[PBEsol] HfSi5N8 [R-3m], on the lattice of GeSi5N8: hole eff. mass (directional harmonic avg.) = 0.637 m0
[LDA] SiO2 [P6222], -2.4% biaxial strain in the (0001) plane: hole eff. mass (directional harmonic avg.) = 2.165 m0
[PBE] Ga3AlP4 [Cm], +1.5% biaxial strain in the (001) plane: hole eff. mass (directional harmonic avg.) = 0.263 m0, strain energy per atom = 4.368 meV atom⁻¹, average in-plane stress (tensile positive) = 2.196 GPa
[PBE] CdSnO3 [R32], +2.25% uniaxial strain along [1-100] (remark: doubtful): hole eff. mass (directional harmonic avg.) = 1.719 m0
[PBE] CTi2O6 [C222] (remark: doubtful): hole eff. mass (directional harmonic avg.) = 2.074 m0
[PBE] MnPO3 [C2/m] (remark: doubtful): hole eff. mass (directional harmonic avg.) = 2.812 m0
[PBEsol] TiGe2O6 [C222] (remark: doubtful): hole eff. mass (directional harmonic avg.) = 3.362 m0
[rev-vdW-DF2] Sr2BiTaO6 [Pmm2] (remark: doubtful): hole eff. mass (directional harmonic avg.) = 1.166 m0
[LDA] AlInGa2O6 [R3] (remark: doubtful): hole eff. mass (directional harmonic avg.) = 1.584 m0
[rev-vdW-DF2] Ge4S2SeTe [Pm] (remark: doubtful: the gap is so narrow that the bands may be inverted): hole eff. mass (directional harmonic avg.) = 0.213 m0
[WC] CO2 [P6222] (remark: doubtful): hole eff. mass (directional harmonic avg.) = 1.711 m0
[LDA] Al5InTe3Se3, sheet, +2% biaxial strain in its plane: hole eff. mass (directional harmonic avg.) = 2.060 m0, strain energy per atom = 6.813 meV atom⁻¹, average in-plane stress (tensile positive) = 1.579 N/m
[r2SCAN+D3(BJ)] ordered GaSe0.25S0.75, ultrathin sheet, +0.8% uniaxial strain in its plane, at right angles to a shortest lattice vector (remark: doubtful): hole eff. mass (directional harmonic avg.) = 2.692 m0
[PBE+D3(BJ)] B2NP [C2/m]: hole eff. mass (directional harmonic avg.) = 0.504 m0, shear modulus (VRH average) = 63.91 GPa, Hill Young's modulus EH = 156.8 GPa, Poisson's ratio νH in the Hill approximation = 0.227
[PBEsol] ordered Cd0.5Zn0.5S [Pm]: hole eff. mass (directional harmonic avg.) = 0.353 m0
[PBEsol] ordered In0.5Ga0.5S, ultrathin sheet (remark: doubtful): hole eff. mass (directional harmonic avg.) = 3.249 m0
[PBEsol] GaAlO3 [Pmn21] (remark: doubtful): hole eff. mass (directional harmonic avg.) = 2.380 m0
[r2SCAN] ordered Ga0.25Al0.75N [Pm], +2.4% shear strain between [100] and [010]: hole eff. mass (directional harmonic avg.) = 0.797 m0, strain energy per atom = 2.193 meV atom⁻¹, σ_shear = 2.737 GPa
[PBEsol] anatase TiO2, -3% biaxial strain in the (110) plane (remark: doubtful): hole eff. mass (directional harmonic avg.) = 1.357 m0 [lab value: unstrained TiO2 (anatase, I41/amd): hole mass = 0.8 m_e (298 K)]
[PBEsol] otavite (CdCO3), +1.5% biaxial strain in the (0001) plane: hole eff. mass (directional harmonic avg.) = 1.647 m0, strain energy per atom = 2.560 meV atom⁻¹, average in-plane stress (tensile positive) = 2.488 GPa
[PBE] monoclinic HfO2 [P21/c], at 2.5 GPa: hole eff. mass (directional harmonic avg.) = 2.422 m0
[LDA] GeSe [P63mc], at 2 GPa: hole eff. mass (directional harmonic avg.) = 0.163 m0
[PBEsol] ordered Sc0.6In0.4N [R-3m]: hole eff. mass (directional harmonic avg.) = 0.400 m0
[PBEsol] In2GeSiO7 [Cm], +3.6% biaxial strain in the (001) plane (remark: doubtful): hole eff. mass (directional harmonic avg.) = 7.468 m0